## PbAs₂O₆ (P3̄1m), vacant Pb site
r²SCAN with HSE06 band edges results
emission FWHM at room temperature for electron capture in charge state -1: 0.73 eV